## MgHf2Ga2 (P4/mbm)
r2SCAN results
plasma frequency: 2.36 eV
rms Fermi velocity: 3.45 ×10⁵ m/s
resistivity times mean free path: 32.7 ×10⁻¹⁶ Ω m²
lowest plasma frequency: 2.34 eV
highest plasma frequency: 2.40 eV
resistivity times mean free path along best axis: 31.6 ×10⁻¹⁶ Ω m²

## Bi3Te2S (P-3m1)
r²SCAN+rVV10 results
permittivity at 633 nm (ε1): 27
permittivity at 633 nm (ε2): 22

## EuNiN (P42/mmc)
r2SCAN results
site moments (Eu): 6.50 μB
site moments (Ni): -0.61 μB
site moments (N): -0.26 μB

## CaLaNi8C2 (P6/mmm)
r2SCAN results
interband ε2 (3 eV): 12
interband ε2 (5 eV): 7.4

## Ba2Al2Ge3 (C2/m)
r2SCAN results
remark: metallic, and in good metals electrons carry most of the heat
bulk over shear modulus: 1.64
longitudinal sound speed: 4.19 km/s
transverse sound speed: 2.43 km/s
mean sound speed: 2.70 km/s
Debye temperature: 266 K
minimum lattice thermal conductivity: 0.55 W/(m K)

## Mg3Ru (Pmmn)
r2SCAN results
wavelength (dip in reflectance): 440 nm
reflectance (dip in reflectance): 48 %

## Tl2Sn2S5 (C2/c)
r²SCAN+rVV10 results
bulk over shear modulus: 2.29
longitudinal sound speed: 3.11 km/s
transverse sound speed: 1.63 km/s
mean sound speed: 1.82 km/s
Debye temperature: 183 K
minimum lattice thermal conductivity: 0.40 W/(m K)

## Y4AsSe3 (I4/mmm)
r2SCAN results
daylight through a 10 nm film: 85 %
width of hyperbolic range: 0.00 eV
mean interband ε2 from 800 to 2500 nm: 7.1

## MgFeGa4 (Pmma)
r2SCAN results
resistivity times mean free path along worst axis: 52.5 ×10⁻¹⁶ Ω m²

## Y5ON4 (Immm)
r2SCAN results
nearest neighbours (Y–N): 2.36 Å
nearest neighbours (Y–O): 2.43 Å

## InCrF4 (C2/c)
r²SCAN+U results
field gradient Vzz (In): -5.27 ×10²¹ V/m²
field gradient's asymmetry (In): 0.26
quadrupole coupling size (In): 98.4 MHz
highest NQR line (In): 16.3 MHz
field gradient Vzz (Cr): -4.28 ×10²¹ V/m²
field gradient's asymmetry (Cr): 0.04

## Sr2Ir2Zn3 (C2/m)
r2SCAN results
reflectance (450 nm): 46 %
reflectance (550 nm): 54 %
reflectance (633 nm): 56 %
reflectance (650 nm): 56 %

## Ba3AgBi2O9 (P-3m1)
r2SCAN results
interband ε2 (3 eV): 3.8
interband ε2 (5 eV): 1.0

## Cs3Ge2Cl9 (P3m1)
r²SCAN+rVV10 results
formation energy: -1.70 eV per atom

## Co3PdTe8 (C2/m)
r²SCAN+rVV10 results
volume: 23.1 Å³ per atom

## Rh4Ir4Pt5 (I4/m)
r2SCAN results
mean Bader basin volume (Rh): 13.2 Å³
mean Bader basin volume (Ir): 14.6 Å³
mean Bader basin volume (Pt): 15.3 Å³